compound; space group; case; functional; calculated band gap [eV]; expt.
TaW₃Nb; Fmm2; -; r²SCAN; 0.0; -
InAl5; P4/mmm; -; HSE03; 0.0; -
ZnHgGe2P2As2; P1; -; LDA; 0.2; -
Ir₂In₃(0001); P-3m1; 11.0 Å film; GGA-PBEsol; 0.0; -
AcCuOSe; P4/nmm; -; GGA-PBEsol; 1.3; -
YNi4GaAl2; R-3m; (10-10) surface, 4.6 Å film; HSE; 0.0; -
CdCu₂O₃; P2/m; -; r²SCAN; 0.0; -
BaAu₂VSe₄; I222; -; r²SCAN; 0.0; -
PbAl₂TiO₆(001); C2/c; 11.1 Å film; HSE; 4.0; -
Ga4NP3; P3m1; (11-20) surface, 7.4 Å film; HSE; 2.3; -
Hf₂ZrRhAu₂Al₃(010); Amm2; 11.6 Å film; GGA-PBEsol; 0.0; -
CsMgI3; P63/mmc; (10-10) surface, 14.1 Å film; HSE; 4.4; bulk CsMgI3 (CsNiCl3 type, P63/mmc): band gap 4.8 eV (approximate value)
Ge₂ZrF₈; C2/m; freestanding sheet, 3 layers; HISS; 6.4; -
ZrIrP(100); Pnma; 6.5 Å film; r²SCAN; 0.0; -
Sb4Se3Te3; Immm; (010) surface, 9.1 Å film; HSE; 0.0; bulk Sb2Se1.5Te1.5 (alloy): optical gap 0.09 eV (optical properties)
MgHg₂S₃(010); Imm2; 12.3 Å film; HSE; 2.0; -
BaSrHfSe₄; Pm; -; BEEF-vdW; 2.3; -
In₂FeRuGa₂; Amm2; -; OFR2; 0.0; -
RuCo5Cu2; Immm; -; PBEsol+DMFT; 0.0; -
Ta4Mo; R-3m; -; r2SCAN+rVV10; 0.0; -
WCrB; Immm; (100) surface, 9.1 Å film; HSE; 0.0; -
ordered Mo₀.₅W₀.₅GeSi; Amm2; -; HSEsol; 0.0; -
ScTiGe₄; Amm2; -; BEEF-vdW; 0.0; -
ZrNbO₄; C2/m; -; r2SCAN+D3(BJ); 0.3; -